DFT results

r2SCAN+rVV10 predicts that C6H6ClNO2 (space group P21/c) has a closest H–N contact distance of 1.04 angstrom, a closest C–H contact distance of 1.08 angstrom, a closest C–O contact distance of 1.24 angstrom, a closest C–N contact distance of 1.34 angstrom, a d_NN(C–C) of 1.39 angstrom and a closest C–Cl contact distance of 1.71 angstrom.
r2SCAN+rVV10 gives BaPb2O2S (space group P21/m) a closest Pb–O contact distance of 2.19 angstrom, a closest Ba–O contact distance of 2.64 angstrom and a closest Pb–S contact distance of 2.70 angstrom.